Task: estimate the r²SCAN result for YPd2ZnGa2 (P-3m1).
Answer: unscreened Drude plasma frequency ħω_p 5.49 eV, minimum Drude plasma frequency over polarization directions 4.34 eV, lowest plasmon frequency 13.99 eV, plasmonic quality factor −ε_1/ε_2 at 633 nm 0.74, solar absorptance at zero transmittance 34 % and visible light transmittance of a 10 nm film 37 %

Q: What does r²SCAN give for Pd4Pt5Ag2 (C2/m)?
A: The unscreened Drude plasma frequency ħω_p is 4.35 eV, the minimum Drude plasma frequency over polarization directions is 2.99 eV, the plasmonic quality factor −ε_1/ε_2 at 633 nm is 0.79, the solar absorptance at zero transmittance is 26 %, the visible light transmittance of a 10 nm film is 21 % and the energy width ΔE of the hyperbolic window is 0.00 eV.

Q: What does r²SCAN give for Y2IrZn (P21/m, no. 11)?
A: The unscreened Drude plasma frequency ħω_p is 3.45 eV, the minimum Drude plasma frequency over polarization directions is 2.60 eV, the plasmonic quality factor −ε_1/ε_2 at 633 nm is 0.23, the solar absorptance at zero transmittance is 41 %, the visible light transmittance of a 10 nm film is 34 % and the average interband dielectric loss factor ε″ over the 800–2500 nm band is 39.

Task: estimate the r²SCAN result for La2PtGa3 (Pmm2, no. 25).
Answer: unscreened Drude plasma frequency ħω_p 3.02 eV, minimum Drude plasma frequency over polarization directions 2.61 eV, lowest plasmon frequency 13.01 eV, plasmonic quality factor −ε_1/ε_2 at 633 nm 0.03, solar absorptance at zero transmittance 45 % and visible light transmittance of a 10 nm film 37 %

Task: estimate the r²SCAN result for CaPdIn5 (P4/mmm).
Answer: unscreened Drude plasma frequency ħω_p 5.79 eV, minimum Drude plasma frequency over polarization directions 5.11 eV, lowest plasmon frequency 11.60 eV, plasmonic quality factor −ε_1/ε_2 at 633 nm 0.83, solar absorptance at zero transmittance 27 % and visible light transmittance of a 10 nm film 22 %

Task: estimate the r²SCAN result for Sc2AlB6 (Pbam, no. 55).
Answer: unscreened Drude plasma frequency ħω_p 3.37 eV, minimum Drude plasma frequency over polarization directions 1.93 eV, lowest plasmon frequency 20.20 eV, solar absorptance at zero transmittance 48 %, visible light transmittance of a 10 nm film 36 % and energy width ΔE of the hyperbolic window 0.00 eV

Q: What does r²SCAN give for Zr2TaNi (P4/mmm)?
A: The unscreened Drude plasma frequency ħω_p is 3.85 eV, the minimum Drude plasma frequency over polarization directions is 3.47 eV, the lowest plasmon frequency is 18.05 eV, the plasmonic quality factor −ε_1/ε_2 at 633 nm is 0.45, the solar absorptance at zero transmittance is 34 % and the visible light transmittance of a 10 nm film is 20 %.

Task: estimate the r²SCAN result for Y6PSe3S2 (C2/m, no. 12).
Answer: unscreened Drude plasma frequency ħω_p 3.82 eV, minimum Drude plasma frequency over polarization directions 2.94 eV, lowest plasmon frequency 2.49 eV, width of the transparent region above the plasmon frequency 0.00 eV, plasmonic quality factor −ε_1/ε_2 at 633 nm 1.1 and solar absorptance at zero transmittance 42 %